formula; system; method; spin-up minus spin-down electron count in the atom's Voronoi cell [electrons]
monoclinic HfO₂; yttrium–tungsten defect pair (Y_Hf–W_Hf), charge -1, spin 1, about C1 symmetry, nucleus: Hf with 7 O at 2.04 to 2.24 Å, 3.4 Å from the atom with the most spin; DD-PBE0 on HSE06 geometries; 0.006